According to DD-r²SCAN, Tc on Hf's site in monoclinic HfO2 (space group P21/c) (net spin 1 μB at charge +2 and 2 μB at charge +1) has a mass-weighted lattice relaxation ΔQ between the +2 and +1 charge states of 2.30 amu^½ Å and a maximum atomic displacement between charge states +2 and +1 of 0.12 angstrom.
At the GGA-PBEsol level, the band of the Si-O stretch of OH bonded to Si (mixed with the motion of the slab's own bonds; the lower in wavenumber of 2 such; one mode per cell) at the reacting site before the step O-H* + SiHCl3 → O-SiHCl2* + HCl on amorphous SiO$_2$ slab bearing 4.1 OH per square nanometer of surface (simulation cell of 1.5 nm²) (remark: not checked against measurements; one small patch, and a learned potential made the glass; less sure, as it couples to atoms that were held; rough, from few k-points) shows a total in-plane IR intensity per cell (both components added) of 77 km/mol.
At the LDA level, wurtzite GaN with 41.7% Er on the cation sublattice (σ = 0, single SQS configuration, Ga$_{28}$Er$_{20}$N$_{48}$) (remark: the same calculation in r2SCAN+rVV10 missed its lab check) shows a high-frequency dielectric constant perpendicular to the c axis of 6.50 and an ε$_{zz}$^∞ (z ∥ c) of 6.60.
According to RPBE, As-for-Si substitution at the (103)[010] symmetric tilt grain boundary in WSi$_2$ with the C11b structure (one impurity atom per 1.00 nm²) (remark: not checked against measurements) has a solute segregation energy to the energetically preferred site from a substitutional site in bulk WSi$_2$ (negative if bound) of -0.35 eV.
According to r²SCAN+rVV10, the reaction [C2H5O]* + Mo(cht)(CO)3 → [C2H5O]Mo(cht)(CO)2* + CO (Mo(cht)(CO)3 = tricarbonyl(cycloheptatriene)molybdenum) at a full inhibitor layer of ethanol (bound by EtOH → C2H5O* + ½ H2; 5.9 per nm²), less one molecule per cell, on bare Mo(110) surface (supercell area of 1.54 nm²) (remark: not checked against measurements; the reference layer relaxed to a lower form; the separated products may be too high) has a ΔE, separated reactants → separated products of 0.83 eV.
According to LAK + Boltzmann transport, hcp Ru(11$\bar{2}$0) with a H coverage of 7.5 atoms/nm², randomly deposited and annealed (average of 2 samples, 80 Å² surface supercell) (remark: the same calculation in r2SCAN missed its lab check) has a drift-momentum loss fraction 1 − p on electron scattering (specular = 0) of 0.746, a surface-scattering contribution to the resistivity–thickness product per surface, thick-film limit, averaged over current directions of 5.73 μΩ cm nm, a Δρ·d per surface, thick-film limit, I ∥ [0001] of 3.05 μΩ cm nm and a Δρ·d per surface, thick-film limit, I ∥ [1$\bar{1}$00] of 8.41 μΩ cm nm.
At the r²SCAN level, a-In-Ga-Zn-O (In:Ga:Zn = 5:1:3) containing an H_i defect (S4 (168-atom structural model)) (remark: a learned potential made the glass; not checked against measurements; the RPA puts such levels lower in energy) shows a depth of the (+1/-1) level below the conduction band edge with each charge state at its most stable site and only the hydride counted at -1 of -1.32 eV.
At the rev-vdW-DF2 level, a Janus Te–W–S monolayer (H-WSTe) placed Te face down on single-layer MoSe$_2$ with the AbA CbC stacking pattern (stacking listed bottom to top, anions in uppercase, layers strained to a common in-plane lattice constant) (remark: not checked against measurements) shows a valence band edge E$_v$ relative to the vacuum above the top surface of -6.016 eV and an E$_{CBM}$ w.r.t. the vacuum above the top surface of -5.345 eV.
At the r²SCAN ΔSCF on r²SCAN+rVV10 geometries level, a C atom (in CH3; bonded to 3 H, and to Si of the surface) of reacted InMe3 (split into C2H6ClIn (with Cl from the slab, with no bond to the surface) and CH3 (on Si)) on Cl-capped Si(111) with Cl bonded 1:1 to the top-layer Si atoms (θ = 0.87 nm⁻²) (remark: its lab check passed, but had no case like this; other products may be lower) shows a C 1s core-level binding energy (CLBE, from the surface's pre-adsorption vacuum level, aligned to one measured peak) of 288.82 eV.
According to optB88-vdW//r²SCAN+rVV10, the reaction HfCpCl3 → C5H4Cl3Hf* + H* (by C-H scission; HfCpCl3 = trichloro(cyclopentadienyl)hafnium) on bare Pt(111) surface (supercell area of 1.07 nm²) (remark: r2SCAN+rVV10 missed its lab check on barriers; its electronic state is in doubt) has a surface reaction barrier starting from the adsorbed state of 0.78 eV and a ΔE‡ relative to the separated reactants of -0.74 eV.
According to optB88-vdW//r²SCAN+rVV10, the reaction [S]* + Hf(NMe2)4 → NMe2* + [S]Hf(NMe2)3* (Hf(NMe2)4 = tetrakis(dimethylamido)hafnium) at a full inhibitor layer of benzenethiol (bound by PhSH → C6H5* + S* + ½ H2; 2.0 per nm²) on bare W(110) surface (supercell area of 1.48 nm²) (remark: not checked against measurements) has an energy change of reaction from isolated reactants to adsorbed products of -0.27 eV and a ΔE, separated reactants → separated products of 3.11 eV.
According to scalar-relativistic ωB97M-V, an isolated pair of neutral Be and Re atoms (lowest electronic state found, head-on collision, by centre-of-mass energy) (remark: not checked against measurements) has a turning-point distance for a collision energy of 300 eV of 0.581 angstrom, a turning-point distance for a collision energy of 1000 eV of 0.3881 angstrom and a turning-point distance for a collision energy of 3000 eV of 0.2482 angstrom.
At the HSE level, V_O near the orthorhombic Hf$_{0.5}$Zr$_{0.5}$O$_2$(100)/amorphous SiO$_2$ interface (interface 1, depth 0.6 Å into a-SiO$_2$, CN(Hf) = 1, CN(Si) = 1) (remark: one site in one model; includes a wider rearrangement of the stack; not converged with the cell's size; this method missed its lab check) shows an effective Hubbard correlation energy U of the defect at charge +1 of -2.83 eV.
According to HSE06-D3(BJ)//r²SCAN+rVV10, the reaction Ta(NMe2)5 → Ta(NMe2)4* + NMe2* (with further changes of bonds; Ta(NMe2)5 = pentakis(dimethylamido)tantalum) on Cu$_2$O(100) with 5.6 bridging OH/nm² (model of native copper oxide) (supercell area of 1.43 nm²) (remark: not checked against measurements; other bonds change too) has an adsorbed-product state energy with respect to the isolated reactants (with annealing of the surface) of -2.14 eV.
According to rev-vdW-DF2 on r²SCAN+rVV10 geometries, the reaction Zr-O + H2O → Zr-OH + H-O of one molecule with one Zr-O bond in a-ZrSiO$_4$ (3-bond average, typical sites) (remark: barely checked against measurements; a learned potential made the glass; probably about 0.2 eV too low, to judge by coupled cluster on molecules; the search is unsure in glasses with a metal; at some sites the attacked bond doesn't fully break; at some sites a higher saddle may lie on the way; at some sites it includes a lasting rearrangement of the glass) has an E(TS) − E(free molecule) − E(empty glass) of 1.29 eV.
At the RPBE on rescaled rev-vdW-DF2 geometries level, one platinum atom incorporated on the cobalt sublattice of CoSi at 3.0 Å below the Co/Si-terminated (100) face (remark: the same calculation in rev-vdW-DF2 missed its lab check on pure metals; the clean slab may be magnetic) shows a Pt-on-Co substitutional formation energy E$_{form}$ with chemical potentials from the elemental solids (Co ferromagnetic) of 0.40 eV.
According to r²SCAN on r²SCAN+rVV10 geometries, reacted Si2Cl6 (split into 2 × Cl2Si (on Rh) and 2 × Cl (on Rh)) on pristine Rh(111) (θ = 1.01 nm⁻²) (remark: other products may be lower) has a work function of the adsorbate-covered surface of 5.25 eV.
According to TASK on r²SCAN geometries, heavily doped Si (Fd-3m) with Sb substituting for 0.781% of the host atoms (3.9×10²⁰ cm⁻³) (periodic neutral impurities, r2SCAN lattice of the undoped host, spin-orbit coupling neglected) (remark: not checked against measurements) has an E$_F$ relative to the CB edge of 0.166 eV.
At the r²SCAN level, As on O's site in β-Ga2O3 (space group C2/m) (on the O site with 3 Ga neighbours at a mean 1.91 Å, net spin 0 μB at charge +1 and 1 μB at charge 0, in a metastable form at charge +1) (remark: a lower electronic state was found; one charge is never the lowest (negative U); the host also self-traps holes; such energies were too low in their lab check) shows a vertical luminescence energy for valence-band hole capture, initial defect charge 0 of 0.47 eV.
According to PBE0-D3(BJ), the gas-phase reaction MoOI3 → MoOI2 + I (remark: not checked against measurements) has a reaction enthalpy at 298 K of 209.2 kJ/mol and a ΔS at 298 K and 1 bar of 130 J/(mol K).
At the RPBE//rev-vdW-DF2 level, the elementary step CH$_3$CCH$_2$* → CH$_3$CCH* + H* on the Al-terminated (110) surface of γ-TiAl shows an activation energy from the adsorbed reactant of 0.34 eV.
According to HSE06 on r²SCAN geometries, Cd-substituted InAs (F-43m, In-site dopant fraction 6.25%, dopant concentration 1.1×10²¹ cm⁻³) (non-SOC calculation, ordered array of charge-neutral dopants, undoped r2SCAN+rVV10 cell parameters) (remark: not checked against measurements) has a doping-induced valence band edge shift (aligned at the host cores) of 0.122 eV, a VBM spectral weight of 98 %, a Cd character at the top of the valence band of 2.8 %, a ΔE$_C$ on doping (host-core aligned) of 0.118 eV, a conduction-band-edge spectral weight after doping of 99 % and a cadmium character of the conduction band edge of 2.5 %.
At the ωB97M-V//ωB97X-D3(BJ) level, dissociative electron attachment to gas-phase SnCl$_2$I$_2$ yielding Cl⁻ and SnClI$_2$ (remark: not checked against measurements) shows a thermochemical threshold at 0 K of -0.13 eV.
At the r²SCAN level, cubic indium phosphide (space group F$\bar{4}$3m) (pure shear stress on the (111) plane in the [1$\bar{1}$0] direction) shows a volume strain ε$_V$ under 21% applied shear strain of -1.5 %, a volume strain ε$_V$ under 24.5% applied shear strain of -2.1 %, a volume strain ε$_V$ under 28% applied shear strain of -2.9 %, a volume strain ε$_V$ under 31.5% applied shear strain of -3.7 %, a volume strain ε$_V$ under 35% applied shear strain of -4.8 % and a volume strain ε$_V$ under 38.5% applied shear strain of -6.0 %.